Calculated properties

Compound & Space group & Functional & Result \\
\hline
monoclinic H$_{4}$FeO$_{2}$Br$_{2}$ & C2/m & DFT (PBEsol) & mean bond length between the Fe site and its 2 nearest neighbours 2.016 angstrom \\
monoclinic Y$_{2}$La$_{4}$Ge$_{3}$Se$_{3}$ & C2/m & PET-OMat-S (machine-learned potential) & lowest optical-branch frequency at the BZ center (negative for an imaginary mode) 84.91 cm-1 \\